Relaxed structures from a DFT study of an ordered monolayer of the alkyne C20H38 (Si-H* + R-C≡CH → Si-CH=CHR*, R = octadecyl) on Si(111), with one H on each top Si atom

They can include metastable forms, forms that only their symmetry keeps from distorting, and reference structures, such as a clean host or a free molecule. Many lattices were held, and may come from another functional. Learned potentials proposed many of the starting structures, and made any amorphous part.

A slab (40 C, 82 H and 18 Si atoms), relaxed in rev-vdW-DF2 with the first 9 atoms held:
140
Lattice="-5.7655 3.3287 0 -5.7655 -3.3287 0 0 0 54" pbc="T T F"
H -3.844 -2.219 1
H -5.766 1.11 1
H -1.922 1.11 1
Si -3.844 -2.219 2.496
Si -5.766 1.11 2.496
Si -1.922 1.11 2.496
Si -7.687 0 3.28
Si -3.844 0 3.28
Si 0 0 3.28
Si -5.775 -3.316 5.635
Si -7.682 0.002 5.636
Si -3.838 -0.01 5.639
Si -7.676 2.212 6.449
Si -3.853 2.22 6.385
Si -5.764 -1.098 6.454
Si -3.855 2.211 8.72
Si -5.762 -1.105 8.826
Si -7.65 2.199 8.816
Si -9.601 1.078 9.535
Si -1.952 1.116 9.527
Si -5.71 1.099 9.652
H -9.63 0.984 11.041
C -2.19 1.093 11.38
H -1.909 -0.984 11.493
C -5.594 1.208 11.54
H -8.222 -1.311 11.913
H -5.405 2.222 11.933
C -2.141 -0.068 12.047
H -5.934 -0.808 12.05
C -5.764 0.211 12.429
H -4.093 -1.588 13.326
H -8.323 0.893 13.312
C -2.358 -0.297 13.501
C -3.097 -1.602 13.797
C -5.764 0.331 13.942
H -1.37 -0.343 14.004
H -2.873 0.567 13.955
H -6.068 -1.776 14.21
H -7.546 -0.845 14.234
H -6.202 1.296 14.245
H -4.729 0.359 14.322
C -6.507 -0.84 14.6
H -9.249 -0.656 15.241
C -3.21 -1.837 15.297
H -10.747 0.252 15.265
C -9.731 0.228 15.695
H -7.959 1.47 15.731
H -3.692 -0.959 15.763
C -6.514 -0.895 16.134
H -1.018 0.292 16.249
H -2.515 1.193 16.268
H -5.48 -0.889 16.517
H -6.976 0.018 16.546
C -7.252 -2.13 16.668
C -9.815 0.051 17.208
H -4.316 1.233 17.205
H -5.817 2.134 17.223
H -8.795 0.039 17.63
C -4.797 2.124 17.647
H -4.529 -2.388 17.652
C -7.313 -2.265 18.193
H -3.312 -0.19 18.229
H -7.576 2.243 18.212
H -6.291 -2.271 18.609
H -7.793 -1.373 18.63
C -2.293 -0.196 18.652
H -5.131 -0.181 19.177
H -6.635 0.713 19.193
C -4.874 1.965 19.164
C -5.615 0.709 19.615
H -3.853 1.962 19.584
H -5.357 2.856 19.602
H -4.142 -1.624 20.184
C -2.378 -0.367 20.172
H -8.403 0.811 20.166
C -3.124 -1.631 20.61
H -1.361 -0.375 20.6
H -2.866 0.518 20.616
H -5.948 -1.591 21.149
C -5.691 0.555 21.135
H -7.453 -0.698 21.168
C -6.432 -0.701 21.588
H -4.671 0.553 21.555
H -6.175 1.446 21.571
C -3.211 -1.806 22.129
H -9.236 -0.627 22.13
H -10.74 0.268 22.147
H -3.696 -0.919 22.573
C -9.722 0.261 22.572
H -7.958 1.516 22.555
C -6.507 -0.858 23.107
H -1.002 0.324 23.117
H -2.505 1.219 23.135
H -5.487 -0.863 23.528
H -6.991 0.032 23.546
C -7.251 -2.115 23.557
C -9.804 0.095 24.092
H -4.299 1.273 24.11
H -5.802 2.168 24.126
H -4.522 -2.344 24.531
H -8.785 0.09 24.515
C -4.783 2.164 24.547
C -7.329 -2.274 25.075
H -3.326 -0.2 25.098
H -7.588 2.235 25.083
H -6.31 -2.28 25.498
H -7.813 -1.386 25.515
C -2.307 -0.204 25.521
H -5.118 -0.138 26.111
H -6.621 0.756 26.127
C -4.858 2.012 26.07
C -5.599 0.757 26.543
H -3.837 2.012 26.488
H -5.34 2.906 26.503
C -2.386 -0.363 27.039
H -4.149 -1.618 27.065
H -8.41 0.817 27.051
C -3.129 -1.62 27.487
H -1.367 -0.368 27.462
H -2.87 0.526 27.477
H -5.922 -1.533 28.13
H -7.426 -0.643 28.141
C -5.667 0.616 28.068
H -4.644 0.621 28.481
H -6.148 1.512 28.497
C -6.404 -0.637 28.555
C -3.206 -1.775 29.005
H -9.225 -0.611 29.045
H -10.741 0.284 29.063
H -3.694 -0.888 29.439
C -9.71 0.292 29.441
H -7.953 1.554 29.424
C -6.471 -0.768 30.083
H -0.953 0.388 30.213
H -2.481 1.285 30.22
H -5.447 -0.763 30.496
H -6.961 0.127 30.506
H -9.754 0.195 30.538
C -7.204 -2.02 30.571
H -7.225 -2.065 31.672
